According to transition-state theory on ωB97M-V//r²SCAN+rVV10, the reaction O-Ni(iPr-amd)* + H2O + H2O → O-Ni(OH)* + HiPr-amd + H2O (co-reactant's ligand exchange; following O-H* + Ni(iPr-amd)2 → O-Ni(iPr-amd)* + HiPr-amd; the grafted Ni is bonded to one O and one OH of the surface; iPr-amd = N,N'-diisopropylacetamidinato) on low-cristobalite SiO2(101) with 4.9 single silanol groups per square nanometre (1.63 nm² surface cell) (remark: r2SCAN+rVV10 missed its lab check on barriers; a higher saddle may lie on the way; a spin crossing wasn't calculated; the products lie above the transition state; the reference surface isn't in its lowest form; the reference surface relaxed to a lower form) has a log10 of the rate constant of crossing the barrier in s⁻¹ (from the adsorbed state, 100 °C) of 6.2, a log10 of the rate constant of crossing the barrier in s⁻¹ (from the adsorbed state, 200 °C) of 7.7, a log10 of the rate constant of crossing the barrier in s⁻¹ (from the adsorbed state, 300 °C) of 8.7 and a log10 of the rate constant of crossing the barrier in s⁻¹ (from the adsorbed state, 400 °C) of 9.4.